{"compound": "clean Rh(111)", "system": "O atom (bonded to C, and to Rh of the surface) of intact adsorbed acetic acid, at a coverage of 1.01/nm²", "method": "RPBE ΔSCF on r2SCAN+rVV10 geometries", "oxygen 1s electron binding energy below the Fermi level after calibration against a single experimental peak [eV]": 532.05}
{"compound": "clean Ir(111)", "system": "O atom (bonded to S, and to Ir of the surface) of intact adsorbed SO2, at a coverage of 0.98/nm²", "method": "PBEsol ΔSCF on r2SCAN+rVV10 geometries", "oxygen 1s electron binding energy below the Fermi level after calibration against a single experimental peak [eV]": 530.44}
{"compound": "W(110)/monoclinic HfO2(010)/W(110) with an excess of 5.6 O atoms nm⁻²", "system": "O atom (bonded to 2 Hf at 2.09 to 2.21 Å and 2 W at 2.17 to 2.23 Å; 1.8 Å into the monoclinic HfO2(010) from the electrode's outer plane) in a stack", "method": "LAK ΔSCF on r2SCAN geometries", "remark": "atoms' shifts narrowly missed their lab check; one small model of the interface; the oxide's binding energies are probably too high", "O 1s CEBE (zero at E_F, scale calibrated to one measured line) [eV]": 530.86}
{"compound": "amorphous Al2O3 with 7.2 F per nm²", "system": "O atom (bonded to C) of intact adsorbed CoCp(CO)2, coverage 0.90 per nm²", "method": "PBEsol ΔSCF on r2SCAN+rVV10 geometries", "remark": "its lab check passed, but had no case like this; one small patch, and a learned potential made the glass; the surface is metastable, as it has a lower form; a bond of the surface opens", "O 1s XPS binding energy referred to the vacuum level of the surface before adsorption and calibrated to a single measured peak [eV]": 539.68, "O 1s CLS relative to the substrate component [eV]": 1.94}
{"compound": "β-Si3N4(0001) surface with 6.0 NH2 and 6.0 NH groups per nm²", "system": "O atom (bonded to C and Hf; accepting an H bond from N; one of 4 alike) of intact adsorbed Hf(OiPr)4, at a coverage of 0.67/nm²", "method": "r2SCAN ΔSCF on r2SCAN+rVV10 geometries", "remark": "its lab check passed, but had no case like this", "O 1s XPS binding energy referred to the vacuum level of the surface before adsorption and calibrated to a single measured peak [eV]": 534.94}
{"compound": "MIM structure with a monoclinic HfO2(010) dielectric, TiN(001) electrodes and 7.5 × 10¹⁴ cm⁻² of excess O", "system": "O atom (bonded to 4 Hf at 2.06 to 2.38 Å; 4.5 Å into the monoclinic HfO2(010) from the electrode's outer plane) in a stack", "method": "r2SCAN ΔSCF", "remark": "atoms' shifts narrowly missed their lab check; one small model of the interface; the oxide's binding energies are probably too high", "O 1s CEBE (zero at E_F, scale calibrated to one measured line) [eV]": 530.89}
{"compound": "α-cristobalite SiO2(101) with 4.9 single silanols per nm²", "system": "surface O atom (bonded to Si, and to Mo of the adsorbate; 0.3 Å below the adsorbate-free surface's top heavy atom) beside the adsorbed product of the step O-SiMe3* + MoO2Cl2 → O-MoO2Cl* + SiMe3Cl (earlier: SiMe3(NMe2) binds at O-H and loses NMe2 as HNMe2), coverage 0.61 per nm²", "method": "HSE06 ΔSCF on r2SCAN+rVV10 geometries", "remark": "its lab check passed, but had no case like this; the product may have lower forms", "O 1s XPS binding energy referred to the vacuum level of the surface before adsorption and calibrated to a single measured peak [eV]": 537.80, "O 1s CLS relative to the substrate component [eV]": -0.16}
{"compound": "InGaZnO4 (amorphous, 6.9 surface OH per nm²)", "system": "O atom (in C5H8InO3; bonded to C and In; one of 2 alike) of the adsorbed product of the step O-In(acac)2* + H2O → O-In(OH)(acac)* + Hacac (earlier: In(acac)3 binds at O-H and loses acac as Hacac), at a coverage of 0.86/nm²", "method": "HSE06 ΔSCF on r2SCAN+rVV10 geometries", "remark": "its lab check passed, but had no case like this; one small patch, and a learned potential made the glass; the surface is metastable, as it has a lower form; the product may have lower forms", "O 1s XPS binding energy referred to the vacuum level of the surface before adsorption and calibrated to a single measured peak [eV]": 536.66, "O 1s CLS relative to the substrate component [eV]": 2.13}
{"compound": "amorphous HfO2 with 6.7 OH per nm²", "system": "O atom (bonded to H and C, and to Hf of the surface) of intact adsorbed EtOH, coverage 0.84 per nm²", "method": "r2SCAN ΔSCF on r2SCAN+rVV10 geometries", "remark": "its lab check passed, but had no case like this; one small patch, and a learned potential made the glass", "O 1s XPS binding energy referred to the vacuum level of the surface before adsorption and calibrated to a single measured peak [eV]": 538.05, "O 1s CLS relative to the substrate component [eV]": 3.70, "O 1s XPS shift due to initial-state effects, measured from the substrate's own peak [eV]": 2.22, "ΔBE_final(O 1s) vs. substrate peak [eV]": 1.48}
{"compound": "hydroxylated rutile SnO2(110), with 4.7 terminal OH and 4.7 bridging OH per nm²", "system": "surface O atom (bonded to Sn, and to Mo of the adsorbate; 0.1 Å above the adsorbate-free surface's top heavy atom) beside the adsorbed product of the step O-H* + MoO2Cl2 → O-MoO2Cl* + HCl, at a coverage of 0.78/nm²", "method": "HSE06 ΔSCF on r2SCAN+rVV10 geometries", "remark": "its lab check passed, but had no case like this; the product may have lower forms", "O 1s XPS binding energy referred to the vacuum level of the surface before adsorption and calibrated to a single measured peak [eV]": 536.07, "O 1s CLS relative to the substrate component [eV]": 0.04}
{"compound": "hydroxylated (-111) face of monoclinic-phase ZrO2 bearing 4.5 bridging OH groups per square nanometer", "system": "surface O atom (bonded to H and Zr; accepting an H bond from O; 0.8 Å above the adsorbate-free surface's top heavy atom) beside intact adsorbed iPrOH, at a coverage of 0.75/nm²", "method": "PBEsol ΔSCF on r2SCAN+rVV10 geometries", "remark": "its lab check passed, but had no case like this; a bond of the surface opens", "O 1s XPS binding energy referred to the vacuum level of the surface before adsorption and calibrated to a single measured peak [eV]": 535.89, "O 1s CLS relative to the substrate component [eV]": 1.06}
{"compound": "clean Si-Co-Si trilayer-terminated CoSi2(111)", "system": "O atom (bonded to N, and to Si of the surface) of intact adsorbed N2O, at a coverage of 0.91/nm²", "method": "r2SCAN ΔSCF on r2SCAN+rVV10 geometries", "remark": "its lab check passed, but had no case like this; at best metastable, as a reacted form is lower", "oxygen 1s electron binding energy below the Fermi level after calibration against a single experimental peak [eV]": 531.36}